DFT results

DFT-r2SCAN run on Ti5Re4Zn in R-3m finished: shear modulus = 74 GPa, Young's modulus = 197 GPa
DFT-r2SCAN run on Rb2LiPO4 in Cmc21 finished: shear modulus = 15 GPa, Young's modulus = 41 GPa
r²SCAN+rVV10 run on CaMnC in P42/nnm finished: shear modulus = 46 GPa, Young's modulus = 114 GPa
DFT-r2SCAN run on TaNiB2 in Pnma finished: shear modulus = 197 GPa, Young's modulus = 486 GPa
DFT-r2SCAN run on spiroffite-type Co2Te3O8 finished: shear modulus = 29 GPa, Young's modulus = 74 GPa
DFT-r2SCAN run on La2W19O57 in P-1 finished: shear modulus = 119 GPa, Young's modulus = 306 GPa
DFT-r2SCAN run on Ti3Co2In3 in P-62m finished: shear modulus = 73 GPa, Young's modulus = 183 GPa
r²SCAN+rVV10 run on Cu2ScTe3 in C2/m finished: shear modulus = 21 GPa, Young's modulus = 53 GPa
DFT-r2SCAN run on YZr3N in Pm-3m finished: shear modulus = 51 GPa, Young's modulus = 134 GPa
DFT-r2SCAN run on alumotantite (aluminum tantalate) finished: shear modulus = 145 GPa, Young's modulus = 367 GPa
DFT-r2SCAN run on Ba3Mn2RuO9 in R-3m finished: shear modulus = 59 GPa, Young's modulus = 151 GPa
DFT-r2SCAN run on Pr3P2Se in P-3m1 finished: shear modulus = 50 GPa, Young's modulus = 124 GPa